Simulation summary

Fe6SbSi (P4/mmm) by PBEsol -> wavenumber of the lowest-lying optical phonon at the Brillouin zone centre (negative if imaginary) 127.6 cm^-1
Sr2PtO4 (Imma) by HSE06 -> calculated energy gap 2.62 eV
W3TiC4 (Cmm2) by PBEsol -> ΔHf -0.20 eV atom⁻¹
K2AcSbSe4 (P2/m) by BLYP -> average electron effective mass 0.30 m₀
CoCu4Sn (F-43m) by HSEsol (remark: not the ground state; doubtful) -> net spin moment 0.33 μ_B/atom
NaMoCl6 (R-3) by v2-sregTM -> net spin moment 0.12 μ_B/atom
Ti2AlN (R3m) by RPA@r2SCAN -> ΔHf -1.16 eV atom⁻¹
Ba3CaSe4 (P4/mmm), [110] axis strained uniaxially by -4.5% by r2SCAN+D3(BJ)-ATM -> wavenumber of the lowest-lying optical phonon at the Brillouin zone centre (negative if imaginary) 37.54 cm^-1, average electronic part of the relative permittivity 4.965, orientationally averaged refractive index in the long-wavelength limit 2.228